Calculated properties

ZnO, point defect As_Zn, +1 charge state, excluding phonon scattering by free carriers, isotropic average; PBEsol (partly with r2SCAN force constants) + T-matrix and Boltzmann transport (remark: the same calculation in r2SCAN missed its lab check on dopants that give free carriers; the defect's scattering is probably a little low; rough, as an atom is too loosely held to be harmonic; rough, as it relaxed to another structure than r2SCAN's; that move may be an artifact of one k-point); defect concentration for a 10% reduction in lattice thermal conductivity at room temperature 2.4e+18 cm^-3; defect concentration for a 50% reduction in lattice thermal conductivity at room temperature 5.1e+19 cm^-3
the gas-phase dissociation NH2OH → NH2 + OH, parent molecule: hydroxylamine; CCSD(T)//ωB97X-D3(BJ) (remark: not checked against measurements); bond strength (BDE, 0 K) 2.62 eV
bare Co(0001), surface Co atom (bonded to H and 9 Co, and to Ge of the adsorbate; 0.1 Å above the adsorbate-free surface's top heavy atom; one of 3 alike) beside reacted GeH4 (split into GeH (on Co) and 3 × H (on Co)), coverage 1.19 per nm²; PBEsol ΔSCF on r2SCAN+rVV10 geometries (remark: its lab check passed, but had no case like this; other products may be lower; about the mean of a spin-split line); Co 2p3/2 core-level shift with respect to the substrate line -0.12 eV
methylated a-SiO2 (SiOCH model) with 2.8 Si-CH3 and 1.4 OH per nm², reaction O-H* + Ru(EtCp)2 → O-Ru(EtCp)* + EtCpH (Ru(EtCp)2 = bis(ethylcyclopentadienyl)ruthenium) at a full inhibitor layer of pivalic acid (bound by tBuCOOH + OH* → C5H9O2* + H2O; 0.7 per nm²), A = 1.45 nm², P = 10 Pa; transition-state theory on optB88-vdW//r2SCAN+rVV10 (remark: not checked against measurements; one patch of a glass that a learned potential made; the slab may have a lower form; with estimated vibrations); log10 of the site-normalized net reaction rate in s⁻¹ at 150 °C, with competing channels neglected -18.9; log10 of the site-normalized net reaction rate in s⁻¹ at 250 °C, with competing channels neglected -14.5; log10 of the site-normalized net reaction rate in s⁻¹ at 350 °C, with competing channels neglected -11.9
Si, Co_i–C_Si complex, charge 0, C2v symmetry, local vibrational mode: the 2nd highest of 3 found about its light atoms; HSE06 at r2SCAN's lattice (remark: further local modes may be missing); harmonic vibrational frequency (64-site supercell, single k-point) 617 cm^-1
a-InGaZnO4 at a low density of 5.53 g/cm³, Ga atom (bonded to 4 O; 3.88 Å from the defect) at an O vacancy holding two H (charge 0; as two H on metals; the missing O was bonded to 2 In and 2 Zn; nearest metals In at 2.0 Å, Zn at 2.2 Å, In at 2.3 Å, Zn at 2.5 Å and Zn at 3.5 Å); HSE06 on r2SCAN geometries (remark: such values missed their lab check; a learned potential made the glass; the sign means little, as η is near 1); ⁷¹Ga quadrupole coupling constant (C_Q) -15.0 MHz
the reaction RuOF3* → RuOF2* + F* on Ru(0001); r2SCAN+rVV10//rev-vdW-DF2 (remark: this method puts whole depositions too far uphill); ΔE_rxn (species adsorbed separately) -0.17 eV
Mo [Im-3m], cleavage through a sheet of interstitial H in the (100) plane, 10.07 H per nm² or 1 per primitive cell of the plane, neutral cell, cut between atomic planes 1.58 Å apart; r2SCAN+rVV10 on r2SCAN geometries (remark: not checked against measurements; may depend on the slab's thickness; r2SCAN probably overstates the clean faces' magnetism); energy per unit cross-sectional area to cleave into two relaxed surfaces 5.65 J m⁻²
hydrogenated a-SiCN containing 39 atom % H (Si36N22C28H54 supercell), reaction Si-CH3 + HCl → Si-Cl + CH4 of one molecule with one Si-CH3 bond, at one representative 1.87 Å Si–C bond, attacked Si coordinated by 1 H and 3 C, leaving C by 3 H and 1 Si at 105°, 113° and 114° to that bond; r2SCAN+rVV10 (remark: the glass is a bond-switching model); zero-point correction ΔE_ZPE for the intact molecule adjacent to the bond before reaction (vs. isolated molecule and pristine glass) 0.05 eV; zero-point energy correction to the energy of reaction (from the gas-phase molecule and the empty glass, with the by-product released as free gas) 0.07 eV
supported Ni_3 cluster on a single layer of WS2, most stable three-dimensional or standing geometry; r2SCAN+rVV10; closest Ni···Ni contact within the cluster 2.34 Å; shortest adsorbate–S(surface) distance 2.08 Å; net Bader charge of the cluster 0.62 e; net spin magnetisation of the cluster by Hirshfeld partitioning 2.0 μB; adhesion energy of the cluster to the support, without cluster relaxation energy (positive = attractive) 4.46 eV
system of one Ar atom and an unsupported graphene layer with one vacant C site, in the van der Waals well; rev-vdW-DF2 on r2SCAN+rVV10 geometries; magnetic moment from the integrated net spin density 1.87 μB
the reaction CHCC* → CCC* + H* on Si-terminated ZrSi2(021) (axes c < a < b); optB88-vdW//rev-vdW-DF2 (remark: the same calculation in rev-vdW-DF2 missed its lab check); Ea from the adsorbed reactant 1.45 eV
O at the asymmetric 104° grain boundary (2 -3 5)/(-1 0 -1) in MnP-type NiSi, lowest-energy configuration found, 3.16 solute atoms/nm²; DFT (r2SCAN) (remark: the solute changed the boundary's structure; may depend on the cell's size); minimum O-Si internuclear distance 1.64 Å; Bader charge averaged over the oxygen impurity atoms -1.67 e; mean Voronoi cell volume of solute O 12.7 Å³
W(110) with an adlayer of N atoms, lateral cell area: 1.14 nm²; r2SCAN+rVV10//rev-vdW-DF2 (remark: the surface itself rearranges); average formation energy per adsorbed species at 14.9 per square nanometre, relative to N2 in the gas phase -1.37 eV; average formation energy per adsorbed species at 15.8 per square nanometre, relative to N2 in the gas phase -1.21 eV
single gas-phase pair of neutral Ar and Ta atoms, pair energy minus the sum of the isolated-atom energies, lowest state found; scalar-relativistic r2SCAN (remark: not checked against measurements; lacks spin-orbit coupling, which matters here); interaction energy ΔE_int at 1.6 Å 13.07 eV; interaction energy ΔE_int at 1.8 Å 5.843 eV; interaction energy ΔE_int at 2 Å 2.565 eV; interaction energy ΔE_int at 2.2 Å 1.148 eV; interaction energy ΔE_int at 2.4 Å 0.555 eV; interaction energy ΔE_int at 2.6 Å 0.297 eV
hydrogenated amorphous silicon carbide (SiC:H) with 42% H (modelled as Si40C44H60), one CO2 molecule, at one cell's lowest site, centred 1.94 Å from the nearest atom of the undisturbed glass, closest contact C to H 2.09 Å; r2SCAN+rVV10 (remark: not checked against measurements; the glass is a bond-switching model; for the intact gas, which may also react with the glass); E_sol (vs. free gas, < 0 if bound) 0.45 eV; ZPE correction to the solution energy 0.04 eV
rutile IrO2; TASK (remark: not checked against measurements); combined area of the spin-up and spin-down Fermi surfaces 25.5 Å⁻²; ⟨vF⟩ 3.84 ×10⁵ m/s; g(EF), electronic density of states per atom at the Fermi level 0.455 states/(eV atom)
gas-phase reaction TiCp(OiPr)3 → TiCpH(OiPr)2 + Me2CO; ωB97M(2)//PBE0-D3(BJ) (remark: not checked against measurements); reaction enthalpy at 298 K 179.2 kJ mol⁻¹
FSG (SiOF) with 7 at.% F (modeled as Si36F8O68), reaction Si-O + H2O → Si-OH + H-O of one molecule with one Si-O bond, a single typical 1.62 Å bond between the attacked Si (bound to 4 O) and the leaving O (bound to 2 Si, bond angle 150°); transition-state theory on r2SCAN+rVV10 (remark: not checked against measurements; the glass is a bond-switching model; no tunnelling or back reaction); log10 prefactor (s⁻¹, incl. ZPE term, 25 °C) 12.7; base-10 logarithm of the unimolecular rate constant in s⁻¹ for reaction of the pre-reactive complex at 400 °C -1.5; log10 of the reaction rate per bond in s⁻¹ at 400 °C, in equilibrium with the gas at 1 bar -4.9; log10 prefactor (s⁻¹, incl. ZPE term, 400 °C) 11.8; base-10 logarithm of the unimolecular rate constant in s⁻¹ for reaction of the pre-reactive complex at 900 °C 3.9; log10 of the reaction rate per bond in s⁻¹ at 900 °C, in equilibrium with the gas at 1 bar -0.6
metathesis reaction TaI5 + Si2H6 → TaHI4 + SiH3SiH2I in the gas phase; ωB97M-V//ωB97X-D3(BJ) (remark: not checked against measurements); Δ‡H at 298 K (singlet PES, referenced to separated reactants) 56.2 kJ mol⁻¹
amorphous Al2O3 with 7.2 F atoms/nm², surface O atom (bonded to 2 Al, and to B of the adsorbate; 0.3 Å below the adsorbate-free surface's top heavy atom) beside intact adsorbed BCl3, surface coverage 0.90 nm⁻²; HSE06 ΔSCF on r2SCAN+rVV10 geometries (remark: its lab check passed, but had no case like this; one small patch, and a learned potential made the glass; the surface is metastable, as it has a lower form; partly dissociated, with a bond stretched by over 18%; at best metastable, as a reacted form is lower; a bond of the surface opens); O 1s binding energy (referenced to the vacuum level of the adsorbate-free surface, calibrated to one measured line) 538.31 eV; O 1s core-level shift with respect to the substrate line 0.60 eV
an isolated pair of neutral Li and Se atoms, lowest electronic state found, relative to the separate atoms; scalar-relativistic CCSD(T) (remark: not checked against measurements); interaction energy ΔE_int at 0.1 Å 7175.6 eV; interaction energy ΔE_int at 0.125 Å 4988.0 eV; interaction energy ΔE_int at 0.15 Å 3615.9 eV; interaction energy ΔE_int at 0.2 Å 2059.4 eV; interaction energy ΔE_int at 0.25 Å 1277.5 eV; interaction energy ΔE_int at 0.3 Å 852.3 eV
the reaction Rh(C2H5)(CO)2* + H* → Rh(CO)2* + C2H6* on Rh(111); r2SCAN+rVV10//rev-vdW-DF2 (remark: this method puts whole depositions too far uphill; the slab's lower magnetic state isn't used); ΔE_rxn (species adsorbed separately) 0.23 eV
amorphous oxide of Ga and Zn in the atomic ratio 5:1, Ga atom (bonded to 5 O; 3.78 Å from the defect) at interstitial H (charge -1; as H on metal; nearest metals Ga at 1.5 Å, Ga at 1.8 Å, Ga at 3.0 Å, Ga at 3.1 Å and Ga at 3.2 Å); HSE06 on r2SCAN geometries (remark: such values missed their lab check; a learned potential made the glass; usually not the lowest form at this charge); ⁷¹Ga quadrupole coupling constant (C_Q) 8.9 MHz
gas-phase reaction InBr3(NH3) → InBr3 + NH3; a collision-limit estimate on ωB97M(2)//PBE0-D3(BJ) (remark: not checked against measurements); log10 k∞ (s⁻¹), upper bound, 200 °C 4.5; log10 k∞ (s⁻¹), upper bound, 300 °C 6.7; log10 k∞ (s⁻¹), upper bound, 400 °C 8.2
La3Pd4Si4 [Immm], r2SCAN structure, axes a < b < c; r2SCAN + Boltzmann transport with a constant mean free path (remark: not checked against measurements); three-axis average of the transverse orbital MR at a field-mean free path product of 100 T nm 2.6 %; three-axis average of the transverse orbital MR at a field-mean free path product of 1000 T nm 67 %; orbital contribution to the longitudinal magnetoresistance at Bλ = 100 T nm, averaged over x, y and z 0.94 %; orbital contribution to the longitudinal magnetoresistance at Bλ = 1000 T nm, averaged over x, y and z 17 %
SiH2Cl adsorbed on the (131) surface of C54-phase TiSi2 with mixed Si/Ti termination (lattice parameters a < b < c); rev-vdW-DF2 (remark: this method missed its lab check); E_form (ref. SiH4(g), HCl(g), H2(g)) -2.37 eV
In2O3(111) (bixbyite, clean surface), surface In atom (bonded to 6 O; 0.8 Å below the surface's top heavy atom); PBEsol ΔSCF on r2SCAN+rVV10 geometries (remark: its calibration, in a metal, may not carry over); In 3d5/2 CEBE (vs. vacuum, calibrated to one measured line) 448.86 eV
solid Ga(C9H19N2)2Cl (C9H19N2 has SMILES CCC(=NC(C)C)[N-]C(C)C), hypothetical molecular crystal isostructural with its aluminum counterpart, space group C2/c, 2 formula units per primitive cell; rev-vdW-DF2; Ga-Cl bond length (avg.) 2.252 Å; Ga-N bond length (avg.) 2.043 Å; closest intermolecular C···H contact 2.73 Å; closest intermolecular Cl···H contact 2.78 Å; min. intermol. H-H dist. 2.24 Å; closest intermolecular Ga···C contact 4.36 Å
holes self-trapped as a peroxide in the +2 charge state in amorphous indium zinc oxide (In:Zn atomic ratio 2:1); DFT (r2SCAN) (remark: a learned potential made the glass; not checked against measurements, and a related check on crystals missed); standard deviation among valence-band-edge sites of the +2/0 charge-state transition level 0.11 eV; std. dev. over VBM sites of the (+2/0) CTL above the VBM 0.10 eV
YO⁺ formation from gaseous YOF⁺ by neutral loss of F; ωB97M-V//ωB97X-D3(BJ) (remark: not checked against measurements); ΔE of dissociation at 0 K 3.55 eV
regular network Al-O bond near the interface of a-InGa3Zn2O8 with an a-Al2O3 overlayer, 0.8 Å into the amorphous Al2O3 from interface 2, total charge 0, reaction: Al-O + H2 → Al-H + H-O; HISS (remark: one path at one site in one model; not checked against measurements); forward activation energy 0.41 eV; Ea,rev 0.22 eV; ΔE = E_final − E_initial 0.19 eV